DFT results

With DFT-PBEsol, we obtain for AgAl4Cu2 in I4/mmm, No. 139 a theoretical VBM–CBM gap of 0.00 eV.

Calculations on AlInMg3S6 in R3m, No. 160 with B1WC yield a theoretical smallest direct gap of 1.538 eV.

Calculations on AgPd5Se in P4/mmm, No. 123 with HISS yield a theoretical VBM–CBM gap of 0.00 eV.

Calculations on SrCaRh4Sn4 in Cmmm (+1.5% uniaxial strain along [001]) with HSE12s yield a theoretical VBM–CBM gap of 0.00 eV.

With HSE12s, we obtain for LaAu5 in F-43m a theoretical VBM–CBM gap of 0.00 eV.

With DFT-HSE06, we obtain for AlSnTi2 in I-4m2, No. 119 a DOS within ~0.2 eV of EF of 0.460 states/eV per atom, an average vF of 4.769 10⁵ m/s, a G_VRH of 76.85 GPa, an E_Hill of 190.8 GPa, an elastic stiffness constant C11 of 203.3 GPa and an elastic stiffness constant C12 of 121.2 GPa.

Calculations on YAlN2 in P3m1 (+3% uniaxial strain along [1-100], other dimensions held) with MVS yield a theoretical VBM–CBM gap of 2.40 eV.

With rev-vdW-DF2, we obtain for NbTiSiGe3 in C2 (remark: doubtful: it includes the strain energy of another functional's geometry) a heat of formation of -0.34 eV atom⁻¹.

With DFT-r2SCAN, we obtain for ordered Ga0.5Al0.5P in P-4m2, No. 115 an a-axis lattice constant of 3.864 Å, a lattice parameter c of 5.457 Å, a theoretical density of 3.233 g/cm^3, a ⟨dNN⟩ of 2.364 Å, a shortest bond length from Ga to its first coordination sphere of 2.367 Å and a largest Ga–ligand distance in the first coordination shell of 2.367 Å.

With GW (G0W0@PBE), we obtain for HgS7SeZn7 in P3m1, No. 156 a theoretical VBM–CBM gap of 0.97 eV.

Calculations on Mg3Y3Zn2Al in P-62m with DFT-HSE06 yield a V/N of 23.4 Å^3/atom.

Calculations on Ca4CdSe6Sr in C2/m, No. 12 ((010) plane strained biaxially by -3.6%) with DFT-PBEsol yield a V/N of 24.5 Å^3/atom.